The F PKA in aluminium trifluoride (α-AlF3, 2 Al neighbours, 176-atom supercell at 0 K, PKA direction ≈3° from [0001], 54° from the closest bond direction, impact parameter 0.8 Å with the F atom 4.1 Å ahead, single trajectory at E_PKA = 15.7 eV) was studied in r²SCAN molecular dynamics, where its final number of aluminum vacancies (V_Al) equals 0.00, its final number of fluorine vacancies (V_F) equals 1, its residual misplaced atom count (interstitial, shifted or anti-site) equals 2, its number of same-species replacements equals 0.00 and its final displacement of the primary knock-on atom equals 2.8 Å.